1. PtNi₃Al₄ [Im-3m, cubic]: DFT (PBEsol) room-temperature resistivity 9.7 μΩ-cm
2. face-centered cubic palladium, +0.8% (110) biaxial strain: r2SCAN meta-GGA room-temperature resistivity 9.8 μΩ-cm [observed: unstrained Pd (fcc, Fm-3m): resistivity = 10.8 μΩ cm (273 K)]
3. PtNiCuAl₃ [P3m1, trigonal]: r2SCAN meta-GGA room-temperature resistivity 9.3 μΩ-cm
4. SrAg₂Ge₂ [I4/mmm, tetragonal]: DFT (PBEsol) room-temperature resistivity 11.9 μΩ-cm
5. Co₄HfTaSi₄ [Cmmm, orthorhombic]: DFT (PBEsol) room-temperature resistivity 13.7 μΩ-cm
6. Sr2Rh2GeSi [P4mm]: DFT (PBEsol) room-temperature resistivity 26.8 μΩ-cm
7. ZrNiAgAl [P-3m1, trigonal]: DFT (PBEsol) room-temperature resistivity 36.4 μΩ-cm
8. Mg6Al2N [Fm-3m]: r2SCAN meta-GGA room-temperature resistivity 13.3 μΩ-cm
9. Ta₂CoAl₃ [R-3m, rhombohedral], at p = 10 GPa: r2SCAN meta-GGA room-temperature resistivity 32.9 μΩ-cm
10. CaPdNiP₂ [I-4m2, tetragonal]: r2SCAN meta-GGA room-temperature resistivity 19.5 μΩ-cm
11. Y₂Zn₂Te [P-6m2, hexagonal]: r2SCAN meta-GGA room-temperature resistivity 68.3 μΩ-cm
12. tungsten diphosphide [Immm, orthorhombic]: DFT (PBEsol) room-temperature resistivity 51.3 μΩ-cm
13. VWIrNi [Pmmm, orthorhombic]: DFT (PBEsol) room-temperature resistivity 12.3 μΩ-cm
14. Mg₆In₂N [Fm-3m, cubic]: r2SCAN meta-GGA room-temperature resistivity 15.2 μΩ-cm
15. YCuIn [C2/m, monoclinic]: r2SCAN meta-GGA room-temperature resistivity 31.7 μΩ-cm
16. MgHfIrZn [F-43m, cubic]: r2SCAN meta-GGA room-temperature resistivity 27.4 μΩ-cm
17. TaRuPtNi [Pmmm]: DFT (PBEsol) room-temperature resistivity 19.1 μΩ-cm
18. ordered PdGe₀.₅Si₀.₅ [Pmc2₁, orthorhombic], using the Ni₂GeSi cell parameters: DFT (PBEsol) room-temperature resistivity 8.4 μΩ-cm
19. nickel digermanide [Pnnm, orthorhombic]: DFT (PBEsol) room-temperature resistivity 14.7 μΩ-cm
20. PtAg₂ [Cmcm, orthorhombic]: DFT (PBEsol) room-temperature resistivity 3.3 μΩ-cm
21. Au₂AgZn₄ [R-3m, rhombohedral], using the Au₂CuZn₄ cell parameters: DFT (PBEsol) room-temperature resistivity 7.3 μΩ-cm
22. Zr₆Al₂P [P-62m, hexagonal]: r2SCAN meta-GGA room-temperature resistivity 59.0 μΩ-cm
23. LaN₂ [C2/c, monoclinic]: r2SCAN meta-GGA room-temperature resistivity 25.2 μΩ-cm
24. TaZrVN₃ [P-6, hexagonal], using the TaNbVN₃ cell parameters: DFT (PBEsol) room-temperature resistivity 39.4 μΩ-cm